First-principles data

We ran PBEsol+D3(BJ) on the (11-20) surface of GaAlInP3 (P3m1) (5.9 Å film) and found that its theoretical energy gap is 0.51 eV.